First-principles data

GaAs (F-43m) with Hf on 6.25% of the Ga sites (1.4×10²¹ cm⁻³) (periodic array of neutral dopants, at the undoped r2SCAN lattice, no spin-orbit coupling) was studied in TASK on r²SCAN geometries (remark: not checked against measurements), where its share of the conduction band edge on Hf equals 0.4 % and its spin splitting of the conduction band edge (minority minus majority) equals 0.036 eV.